TiCl3 on the N/Ti-terminated (100) surface of TiN
functional: rev-vdW-DF2
nearest-neighbour Ti_ads–N_surf distance: 1.94 Å
shortest Ti_ads–Ti_surf distance: 2.80 Å
nearest-neighbour Cl_ads–Ti_surf distance: 2.58 Å
Ti–Cl bond distance in the adsorbate: 2.33 Å